Computed values

Task: estimate the r2SCAN meta-GGA result for Mg3Te2Se (Immm).
Answer: lowest zone-center optical phonon frequency (negative if imaginary) 47.99 cm^-1